First-principles data

Q: What does r²SCAN give for the Si$_{\mathrm{In}}$-O$_{\mathrm{i}}$ complex in bixbyite indium oxide (charge +2, C1 symmetry, atom: the defect's O, with 1 O and 1 Si as neighbours)?
A: The angle between the adjacent O–O and O–Si bonds is 118 °.